rev-vdW-DF2 gives a 2D form of VS₂ (Cmce) (4-layer) a magnetic moment of 0.25 μ_B/atom.
HSE06+D3(BJ) gives Sb substituting for Te (next to 2 Ti and 1 Zr) in ZrTiSe3Te (Pm) (1 in 4) a ΔE_sub of 1.29 eV.
MACE-MPA-0 (machine-learned potential) gives the Se_Sn⁰ defect in Pb₃SnSSe₃ (P1) (32-atom cell, chemical potentials of the pure elements) a formation energy E_f of 1.72 eV.
PBEsol gives the Nᵢ⁰ defect in In₃AlN₃P (P3m1) (32-atom cell, chemical potentials of the pure elements) a formation energy E_f of 0.72 eV.
r²SCAN predicts that a (10-11)-oriented HfNi₆Si₆ surface (P6/mmm) (3.7 Å thick) has a work function φ of 4.97 eV.
r2SCAN+rVV10 predicts that Sr2ZnPAs (P21/m) has a directionally averaged hole effective mass (harmonic mean) of 0.219 m_0.
r2SCAN+D3(BJ) gives a 2D form of Ga₂Te₅ (Cmc2₁) (2-layer) (remark: doubtful) a VBM depth below vacuum of 4.99 eV.
PET-OMAD-S (machine-learned potential) gives a (10-10)-oriented Mg₃Y₂Au₄ surface (P-3m1) (16.4 Å thick) (remark: doubtful: the cells may differ in a second way, such as a distortion that only some of them made, so their differences needn't come from the stated change) a γ_surf of 1.05 J/m2.